DFT results

We ran HSE12 on a slab model of the (10-10) surface of Ti2NiAl3 (about 9 Å thick (on the ordered crystal's own axes)) and found that its net moment is 0.48 μB/atom.